Calculated properties

1. monoclinic Ac5O12Rh2 [C2/m, #12]: r2SCAN density 8.05 g/cc, signed distance to the hull of all other phases (positive above) -16 meV/atom, atomization energy per atom 6.02 eV atom⁻¹